BLYP gives CoRh2S4 (Fd-3m) (remark: doubtful: it includes the strain energy of another functional's geometry) an energy of formation of -0.48 eV/atom.